Simulation summary

Q: What does HSE06 give for the monoclinic Pb4SnSe4Te(010) surface in Cm (4.3-Å-thick slab)?
A: The surface energy is 0.16 J/m2.

Q: What does HSE06 give for monoclinic Li5AgO4 in C2/m?
A: The volume is 10.1 Å³/atom.

Task: estimate the PBEsol result for the orthorhombic ordered Zr0.5Ti0.5AsTe(100) surface in Imm2 (5.4-Å-thick slab).
Answer: work function 4.15 eV

Q: What does MACE-MPA-0 (machine-learned potential) give for orthorhombic ordered Ir4Mg2.5Cd0.5Si in Amm2?
A: The shear modulus (Hill average) is 77.20 GPa, the Young's modulus (Hill average) is 204.4 GPa, the highest zone-centre vibration of the computed cell is 363.4 cm⁻¹, the Poisson's ratio (Hill average) is 0.324, the longitudinal speed of sound in a polycrystal is 4.766 km/s and the transverse speed of sound in a polycrystal is 2.433 km/s.

Q: What does r²SCAN+SOC give for In substituting for Al in Rh6Al2B in Fm-3m (1 in 8)?
A: The density of states within about 0.4 eV of the Fermi level is 0.713 states/eV per atom.

Q: What does PBEsol give for a neutral Sn vacancy in AgSnF6 in P-1 (32-atom cell)?
A: The density of states within about 0.4 eV of the Fermi level is 0.448 states/eV per atom.

Task: estimate the HISS result for monoclinic ZrS3 in P21/m.
Answer: theoretical band gap 2.37 eV
As measured, ZrS3 (P21/m) has an optical gap of 2.2 eV (ZrSe3 type, optical absorption).

Q: What does LDA give for the vacancy-ordered double perovskite Cs2TeBr6(111) surface (6.3-Å-thick slab)?
A: The ionization potential is 6.34 eV.

Task: estimate the PBEsol result for monoclinic Hf3Ta4C7 in C2/m.
Answer: density of states within about 0.4 eV of the Fermi level 0.243 states/eV per atom

Task: estimate the rVV10 result for a (0001) film of Ba2NiF6 (about 9 Å thick (on the ordered crystal's own axes), with Pb for the outermost Ba).
Answer: ionization potential 5.67 eV

Task: estimate the MS0 result for rhombohedral PtNi2Si3 in R3m.
Answer: density of states within about 0.2 eV of the Fermi level 0.406 states/eV per atom

Q: What does r2SCAN give for Ni at the Au position in trigonal Y3Au2Al3 in P31m (site fraction 1/6)?
A: The lattice constant a is 7.227 Å, the lattice constant c is 3.903 Å, the mean distance from the doped site to its 9 nearest neighbours is 2.846 Å and the change in volume per atom is -1.614 %.

Q: What does TM give for the monoclinic ordered In0.6Ga0.4P0.8Sb0.2(010) surface in Cm (4.1-Å-thick slab)?
A: The electron affinity is 3.58 eV.

Q: What does MS-PBEl give for neutral H in an interstitial position in cubic RuSn in Pm-3m (simulation box of 32 atoms) (remark: doubtful: the moment doesn't fit the electron count, so bands are partly filled on this k-mesh)?
A: The net spin moment of the cell is 1.466 μB and the largest spin moment on one atom is 0.233 μB.

Task: estimate the HSEsol result for a (001) film of Ni4Au2Sn7 (~8 Å thick, indexed on the ordered crystal's axes, outermost Sn replaced by Si).
Answer: density of states within about 0.2 eV of the Fermi level 0.417 states/eV per atom

Q: What does AM05 give for monoclinic La3Y2ScTe6 in C2/m?
A: The density of states within about 0.4 eV of the Fermi level is 0.677 states/eV per atom.

Task: estimate the r2SCAN result for cubic TiAl3.
Answer: density of states within about 0.2 eV of the Fermi level 0.550 states/eV per atom and mean Fermi velocity 5.427 10⁵ m/s

Task: estimate the PET-MAD-S 1.6+D3(BJ) (machine-learned potential) result for triclinic InClBr2 in P1.
Answer: volume 29.7 Å³/atom

Task: estimate the r2SCAN result for monoclinic NiAgCuAl4 in Pm.
Answer: density of states within about 0.4 eV of the Fermi level 0.331 states/eV per atom

Q: What does r2SCAN give for the tetragonal RhCo2Ni2Al5(110) surface in P4/mmm (8.1-Å-thick slab)?
A: The magnetic moment is 0.14 μB/atom.

Q: What does r2SCAN give for Pb at the As position (next to 1 As, 2 Co and 1 Fe) in monoclinic FeCoAs4 in P2/m (site fraction 1/16) (remark: doubtful)?
A: The spin polarisation near the Fermi level is -5.77 %, the net spin moment of the cell is 3.005 μB and the largest spin moment on one atom is 1.964 μB.

Q: What does r2SCAN give for the neutral In self-interstitial in monoclinic ordered CuIn0.75Ga0.25O2 in P2/m (32-atom cell, μi = μi(pure element))?
A: The formation energy is 3.06 eV.

Task: estimate the HSE06 result for the tetragonal Cs2MoOF5(100) surface in I4mm (12.9-Å-thick slab).
Answer: largest spin moment on one atom 0.533 μB

Task: estimate the HSE06 result for a neutral vacant Ru site (11-fold site) in hexagonal CaRu6P4 in P-6m2 (simulation box of 33 atoms).
Answer: density of states within about 0.4 eV of the Fermi level 0.370 states/eV per atom